{"compound": "NbV2Sb", "space_group": "P42/mmc", "method": "DFT (r2SCAN)", "max. atomic-sphere spin moment ms [μ_B]": 0.68}
{"compound": "BaSr9Ca2", "space_group": "P4/mmm", "method": "DFT (r2SCAN)", "Sr–Ca nearest-neighbor distance [Å]": 4.21, "minimum Sr–Sr interatomic distance [Å]": 4.21, "Ba–Sr nearest-neighbor distance [Å]": 4.28}
{"compound": "Tl5AsS4Cl2", "space_group": "Amm2", "method": "r²SCAN+SOC", "spin splitting ΔEVB [meV]": 0.00, "conduction-electron spin splitting [meV]": 0.00}
{"compound": "C28H24Cl2CuN16O8", "space_group": "P-1", "method": "r²SCAN+rVV10", "magnetic moment [μB/atom]": 0.01}
{"compound": "V2Rh3Ir3", "space_group": "Amm2", "method": "DFT (r2SCAN)", "resistivity–mean free path product along the worst axis [×10⁻¹⁶ Ω m²]": 12.5}
{"compound": "CuIr2O6", "space_group": "P321", "method": "r²SCAN+U", "intraband plasma frequency [eV]": 1.58, "rms electron group velocity at EF [×10⁵ m/s]": 1.28, "electrical resistivity times electron MFP [×10⁻¹⁶ Ω m²]": 28.7, "smallest principal plasma frequency [eV]": 1.27, "Drude plasma energy (maximum over directions) [eV]": 2.06, "resistivity scaling figure of merit ρλ for the best axis [×10⁻¹⁶ Ω m²]": 17.5}
{"compound": "TiTa2Se4", "space_group": "C2/m", "method": "DFT (r2SCAN)", "computed electronic band gap Eg with SOC included [eV]": 0.00}
{"compound": "SrGa2As2", "space_group": "P6_3/mmc", "method": "DFT (r2SCAN)", "r2SCAN band gap without spin-orbit coupling [eV]": 0.15}
{"compound": "Ti3Ni2Pd2Sb4", "space_group": "Pm", "method": "hybrid DFT (HSE06)", "computed electronic band gap Eg with SOC included [eV]": 0.00}
{"compound": "K3AgNi2F9", "space_group": "C2/m", "method": "r²SCAN+U", "magnetic moment [μB/atom]": 0.00}
{"compound": "BaCaMgBr6", "space_group": "P-31c", "method": "r²SCAN+rVV10", "me* (DOS) [m0]": 0.40, "conduction band effective density of states Nc at room temperature [per cm³]": 6.5e+18, "ΔE to next CB [eV]": 0.48, "effective mass of a hole (m*h) [m0]": 3.7, "valence band DOS mass [m0]": 9.7, "valence band effective density of states Nv at room temperature [per cm³]": 7.6e+20}
{"compound": "Ca2P2S6", "space_group": "R-3", "method": "r²SCAN+rVV10 shifted to the HSE06 gap", "absorption threshold for vertical transitions at α = 1 μm⁻¹ [eV]": 4.00, "computed offset of the absorption onset above the band gap [eV]": 0.23, "absorption threshold for vertical transitions at α = 10 μm⁻¹ [eV]": 4.59, "coefficient of direct absorption for 589 nm light [per μm]": 0.00, "theoretical maximum power conversion efficiency of a 0.5 μm thick solar cell from direct absorption [%]": 0.1}